Computed values

- 4H-SiC (P63mc), interstitial Co, 4H polytype, charge +1, 2 unpaired electrons, no free-carrier scattering, averaged over directions: r²SCAN + T-matrix and Boltzmann transport (remark: this method missed its lab check on dopants that give free carriers; the defect's scattering is probably a little low; leaves out scattering by the defect's spin or reorientation) phonon thermal conductivity at 300 K and a defect density of 1 × 10¹⁷ cm⁻³ 427 W/mK, κ_lat(300 K) at a defect concentration of 1×10¹⁸ cm⁻³ 413 W/mK, kL (300 K, defect conc. 1e19 cm⁻³) 342 W/mK, phonon thermal conductivity at 300 K and a defect density of 1 × 10²⁰ cm⁻³ 193 W/mK
- bixbyite In2O3 (Ia-3), As atom occupying an O lattice site, defect charge +3, off-center As resembling an interstitial next to a vacancy, scattering by free carriers excluded, 1e20 defects per cm³: PBEsol (partly with r²SCAN force constants) + T-matrix and Boltzmann transport (remark: the same calculation in r2SCAN missed its lab check on dopants that give free carriers) κ_lat at 300 K with the defects modeled as pure mass disorder 12.5 W/mK
- GaInZnO4 (R3m), Zr atom occupying a Ga lattice site, ordered host, 1×10²⁰ defects per cm³ in charge state +1, excluding free-carrier scattering: r²SCAN + T-matrix and Boltzmann transport (remark: this method missed its lab check on dopants that give free carriers; the defect's scattering is probably a little low; the real, disordered material conducts heat much less well) phonon thermal conductivity parallel to the c-axis at T = 300 K 16.7 W/mK
- monoclinic Ga2O3, Ni interstitial defect, charge state +2, 2 unpaired electrons, free-carrier scattering neglected, defect concentration 1 × 10²⁰ cm⁻³, directionally averaged: r²SCAN + T-matrix and Boltzmann transport (remark: this method missed its lab check on dopants that give free carriers; the defect's scattering is probably a little low; leaves out scattering by the defect's spin or reorientation) phonon thermal conductivity at 300 K including only the defect's force-constant perturbation and not its mass 14.2 W/mK